Simulation summary

ScNiSi2 [#71] by r²SCAN -> ⟨ε2^inter⟩ (800–2500 nm) 26
TiFe4P2 [P42/mnm] by r²SCAN -> ⟨ε2^inter⟩ (800–2500 nm) 41
Sc6PdSn2 [#189] by r²SCAN -> ⟨ε2^inter⟩ (800–2500 nm) 27
Ti4MoFe3 [#123] by r²SCAN -> ⟨ε2^inter⟩ (800–2500 nm) 32
MoSb2Se [#14] by r²SCAN -> ⟨ε2^inter⟩ (800–2500 nm) 8.5
Ag4Au2In [#12] by r²SCAN -> ⟨ε2^inter⟩ (800–2500 nm) 18
Sr4Pt3Ge [Pmm2] by r²SCAN -> ⟨ε2^inter⟩ (800–2500 nm) 16
Y3RhC4 [#71] by r²SCAN -> ⟨ε2^inter⟩ (800–2500 nm) 13
NiTi3S6 [#148] by r²SCAN -> ⟨ε2^inter⟩ (800–2500 nm) 15
Y4Mg3Cu [#123] by r²SCAN -> ⟨ε2^inter⟩ (800–2500 nm) 27
Y3Zn2Ge4 [#12] by r²SCAN -> ⟨ε2^inter⟩ (800–2500 nm) 33
Nb2BP [#194] by r²SCAN -> ⟨ε2^inter⟩ (800–2500 nm) 33
Ru2InSn [#123] by r²SCAN -> ⟨ε2^inter⟩ (800–2500 nm) 6.1
Rh4Zn2SnGe [#123] by r²SCAN -> ⟨ε2^inter⟩ (800–2500 nm) 20
ZrPd2Si2 [#36] by r²SCAN -> ⟨ε2^inter⟩ (800–2500 nm) 37
Ti2Zn [#63] by r²SCAN -> ⟨ε2^inter⟩ (800–2500 nm) 44